Calculated properties

* Zr<sub>2</sub>Pd<sub>9</sub>Ge (space group P4/mmm): r²SCAN average QTAIM atomic volume of Zr 12.3 Å³, average QTAIM atomic volume of Pd 16.5 Å³, average QTAIM atomic volume of Ge 14.2 Å³
* Mn<sub>2</sub>FeSn (space group Imm2): r²SCAN worst-axis ρ<sub>0λ</sub> 58.9 ×10⁻¹⁶ Ω m²
* Sc<sub>8</sub>P<sub>3</sub>NS<sub>3</sub> (space group R-3m): r²SCAN position of the reflectivity dip 610 nm, reflectance at the dip minimum 24 %
* Ca<sub>2</sub>Ni<sub>2</sub>Ir (space group C2/c), 193Ir Mössbauer effect: r²SCAN Ir Mössbauer isomer shift with respect to iridium metal 1.89 mm/s
* Ni4TbAs2 (space group P4_2/mnm, #136): r²SCAN atomic volume 13.9 Å^3/atom
* RbPbIF<sub>2</sub> (space group Cmcm): r²SCAN computed direct band gap with SOC 3.14 eV
* C15H14FNO4 (space group Pc): r2SCAN+rVV10 EFG V<sub>zz</sub> (N) -5.73 ×10²¹ V/m², asymmetry parameter of the electric field gradient at N 0.21, N NQCC (absolute value) 2.83 MHz, highest nuclear quadrupole resonance frequency of nitrogen 2.28 MHz, EFG V<sub>zz</sub> (F) 28.0 ×10²¹ V/m², asymmetry parameter of the electric field gradient at F 0.04
* ScIr<sub>2</sub>Zn (space group P4/mmm): r²SCAN position of the reflectivity dip 400 nm, reflectance at the dip minimum 39 %
* LaCu2SnSb (space group P4/nmm): r²SCAN imaginary part of the interband dielectric function at 0.5 eV 38, imaginary part of the interband dielectric function at 0.75 eV 26, imaginary part of the interband dielectric function at 1 eV 25, imaginary part of the interband dielectric function at 1.25 eV 26, imaginary part of the interband dielectric function at 1.5 eV 22, imaginary part of the interband dielectric function at 2 eV 22
* Fe<sub>3</sub>Ge (space group Pmmn): r²SCAN density of states at the Fermi level 0.47 per eV per atom
* pyrite-type MgTe<sub>2</sub> (space group Pa-3): r2SCAN+rVV10 Pugh ratio (K/G) 1.65, longitudinal speed of sound 3.85 km s⁻¹, transverse elastic wave velocity v<sub>t</sub> 2.23 km s⁻¹, mean acoustic wave velocity 2.48 km s⁻¹, Debye temperature 240 K, minimum lattice thermal conductivity 0.49 W/(m K)
* C12H12Br3N2Sb (space group P-1): r2SCAN+rVV10 EFG V<sub>zz</sub> (Sb) 12.0 ×10²¹ V/m², asymmetry parameter of the electric field gradient at Sb 0.93, Sb NQCC (absolute value) 158 MHz, highest nuclear quadrupole resonance frequency of antimony 42.3 MHz